DFT results

Formula	Space group	Case	Method	DOS within ~0.2 eV of EF [states/eV per atom]
PdNiGe₂	P2₁/m, #11	(010) face, 3.6 Å thick layer	DFT-PBE	0.608
NbW₂Mo₃	Amm2, #38	-	DFT-PBE	0.483